Within r²SCAN+rVV10, rhombohedral CaGa2As2(10-14)/rhombohedral Te4O9(0001) is found to have an interfacial work of separation of 0.78 J/m², a shortest interatomic distance across the interface of 2.13 Å and an interface dipole Δ of -0.94 eV.